Formula  Case  Theory  Remark  Pt–P nearest-neighbour bond length for charge +2 [Å]  Distance of the Pt atom from the lattice site, charge +2 [Å]  Pt–P nearest-neighbour bond length for charge -1 [Å]  Distance of the Pt atom from the lattice site, charge -1 [Å]
ZB indium phosphide  Pt-on-In substitution  r2SCAN+rVV10  this charge state isn't settled  2.32  0.00  2.32  0.03